A platinum dopant on a carbon site (PtC) in 4H-silicon carbide (P6_3mc) (4H phase, k-type C position, uncharged, defect conc. 1E20/cm3) was studied in r2SCAN + T-matrix and Boltzmann transport (remark: this method missed its lab check), where its mode-averaged phonon scattering rate at 2 THz due solely to defect-induced mass disorder equals 5.1 ns⁻¹, its mode-averaged phonon scattering rate at 3 THz due solely to defect-induced mass disorder equals 68 ns⁻¹, its mode-averaged phonon scattering rate at 4 THz due solely to defect-induced mass disorder equals 840 ns⁻¹, its mode-averaged phonon scattering rate at 6 THz due solely to defect-induced mass disorder equals 140 ns⁻¹, its mode-averaged phonon scattering rate at 8 THz due solely to defect-induced mass disorder equals 62 ns⁻¹ and its mode-averaged phonon scattering rate at 12 THz due solely to defect-induced mass disorder equals 80 ns⁻¹.